DFT results

HSE06 hybrid DFT gives cubic OSZr a formation energy per atom of -2.70 eV per atom. r2SCAN+rVV10 gives hexagonal Bi₃Pa₅ [P6₃/mcm, No. 193] a formation energy per atom of -0.06 eV per atom. r2SCAN meta-GGA predicts that Ni2Al2Si [P-3m1] has a V/N of 13.0 Å³ per atom. HSE06 hybrid DFT gives hexagonal F₆ThTl₂ [P-62m, No. 189] a calculated smallest direct band-gap energy E_g,dir of 4.84 eV, a density ρ of 7.74 g/cm3 and a decomposition energy (negative if stable) of -4 meV/atom.